1. low-density amorphous InGaZnO4 (4.75 g/cm³), O atom (of a hydroxyl; neighbours Zn at 2.00 Å (which has 4 O), Zn at 2.01 Å (4 O), Zn at 2.06 Å (4 O); H at 0.998 Å; 1.0 Å from the defect) at interstitial H (charge -1; as a hydroxyl; nearest metals Zn at 2.4 Å, Zn at 2.4 Å, Zn at 2.5 Å, Zn at 2.5 Å and Ga at 2.6 Å): r²SCAN (remark: such values missed their lab check; a learned potential made the glass; it may ionize in a larger cell; metals trap two of the electrons, and in HSE06 such forms are almost never as stable as charge +1) NQCC C_Q for ¹⁷O -4.59 MHz, quadrupolar asymmetry 0.62
2. Zn/Zr co-substituted wurtzite GaN with cation-site fractions of 8.33% Zn and 8.33% Zr, (0001) film at 0% biaxial strain, one quasi-random Ga40Zn4Zr4N48 cell, single domain: r2SCAN+rVV10 (remark: this method missed its lab check) piezoelectric strain coefficient d33,f of a clamped thin film, normal to the film plane 3.59 pm/V
3. CH3O adsorbed on (0001)-oriented Ru precovered with ethylbenzene at 1.3 × 10¹⁴ molecules/cm², 1.59 nm² cell, PhEt: ethylbenzene: rev-vdW-DF2 closest O(ads)–Ru(surf) contact 2.18 Å, adsorbate C–H bond length 1.10 Å, adsorbate C–O bond length 1.42 Å
4. the gas-phase reaction GeCl3I → GeCl3 + I: a collision-limit estimate on PBE0-D3(BJ) (remark: not checked against measurements) upper bound on log10(k∞/s⁻¹) at 200 °C -9.6, upper bound on log10(k∞/s⁻¹) at 300 °C -5.0, upper bound on log10(k∞/s⁻¹) at 400 °C -1.8
5. AlB2-type magnesium diboride: PBEsol + Boltzmann transport (remark: the same calculation in r2SCAN missed its lab check; the phonons aren't converged) phonon-limited electrical resistivity along a at 373 K 9.16 micro-ohm cm, c-axis phonon-limited resistivity at 373 K 8.42 micro-ohm cm, ρph,avg at 373 K (average over directions) 8.90 micro-ohm cm
6. an O vacancy holding one H in amorphous In-Ga-Zn oxide (In:Ga:Zn = 10:1:1), charge +1, with H bonded to In at 1.85 Å, In at 2.01 Å, and 2.58 Å from the nearest O: r²SCAN (remark: a learned potential made the glass; this method's wavenumbers just missed their lab check) highest harmonic wavenumber of H 1463 cm-1, Bader charge of H -0.46 e
7. β-ZrF4(100), reaction Zr(CH3)2* + F* + Al(CH3)3(g) → Zr(CH3)3* + AlF(CH3)2(g) at a top Zr atom (originally bonded to 6 F), 1.54 nm² cell: rev-vdW-DF2//r2SCAN+rVV10 (remark: not checked against measurements) reaction energy ΔE for taking up the ligand 0.94 eV
8. the reaction Mo(CH2CHCHCH2)3(g) + 8 O3(g) → Mo(s) + 12 CO2(g) + 9 H2(g): optB88-vdW//rev-vdW-DF2 (remark: this method missed its lab check, putting depositions too far uphill) reaction energy without zero-point or thermal corrections -59.47 eV, Gibbs free energy of reaction at 200 °C and 1 bar partial pressure of each gas -67.95 eV, Gibbs free energy of reaction at 300 °C and 1 bar partial pressure of each gas -69.47 eV, Gibbs free energy of reaction at 400 °C and 1 bar partial pressure of each gas -70.99 eV
9. the gas-phase reaction AsH2(SiMe3) → AsH + SiHMe3: r2SCAN-D4//PBE0-D3(BJ) (remark: not checked against measurements) reaction enthalpy at 298 K 187.3 kJ/mol
10. clean Pt(111), reaction MoO2Cl2 → MoO2Cl* + Cl* at a full inhibitor layer of bis(dimethylamino)dimethylsilane (bound by SiMe2(NMe2)2 → SiC6H17N2* + ½ H2; 1.2 per nm²), less one molecule per cell,, 1.67 nm² cell: r2SCAN+rVV10 (remark: not checked against measurements) ΔETS (vs. separated reactants) -1.87 eV, ETS(inhibited) − ETS(uninhibited), each at its best site -0.27 eV, reaction energy from the separated reactants to the adsorbed products -2.11 eV
11. interstitial O near the interface of amorphous SiO2 on amorphous InGaZnO4, 1.1 Å into the amorphous InGaZnO4 from interface 2, bonded to 3 In at charge +2, bonded to 1 Ga + 2 Zn at charge -2: r²SCAN (remark: one site in one model; the defect moves or rebonds away from this site; the same calculation in HSE06 missed its lab check) effective electron correlation energy, U_eff, of the defect in charge state 0 0.79 eV
12. the gas-phase dissociative ionization e⁻ + BH2(SiMe3) → BH(SiMe3)⁺ + H + 2 e⁻: CCSD(T)//ωB97X-D3(BJ) (remark: not checked against measurements) reaction threshold energy from thermochemistry at 0 K 11.14 eV
13. Mo3Ir in Pm-3n, r2SCAN structure: LAK + Boltzmann transport with a constant mean free path (remark: the same calculation in r2SCAN missed its lab check; the lattice has imaginary phonons at 295 K in one or more functionals; the mean Hall coefficient's sign depends on the scattering that is assumed) ordinary RH at 295 K (low-field limit, negative if electron-like) 0.070 ×10⁻¹⁰ m³/C
14. (0001) face of beta-Si3N4 carrying 6.0 NH2 sites and 6.0 NH sites per nm², band of the wag of NH2 bonded to two Si (one mode per cell) at the reacting site before the step N-MoCl4* + NH3 → N-MoCl3(NH2)* + HCl (earlier: MoCl5 binds at N-H and loses Cl as HCl; one surface proton had also moved), 1.5 nm² cell: rev-vdW-DF2 (remark: not checked against measurements) IR band intensity per simulation cell (electric field along the surface normal) 8.9 km/mol
15. breaking of the Si-N bond by H2PO4⁻(aq) in SiN_x modeled as the cluster Si(NH2)2F-NHSiH3, 3 further explicit waters, etchant at 1 mol/L, associative path: ωB97M-V/SMD//B3LYP-D4 (remark: this method missed its lab check; no saddle was found, so a constrained structure stands in for it) third-step (Si–N bond scission) transition-state electronic energy relative to the reactants at infinite separation -37.7 kJ/mol
16. bare, unpassivated (100) MgO, C atom (in CHO2; bonded to H and 2 O) of reacted HCOOH (split into CHO2 (on Mg) and H (on O)), coverage 0.71 per nm²: r2SCAN ΔSCF on r2SCAN+rVV10 geometries (remark: not checked against measurements; other products may be lower; less sure, as electrons probably drifted into a level that the hole pulls down) C 1s XPS peak shift on the binding-energy scale (zero at C bonded to H and 2 O in gas-phase HCOOH) -2.93 eV, final-state (screening) part of the C 1s shift (relative to C bonded to H and 2 O in gaseous HCOOH) -1.79 eV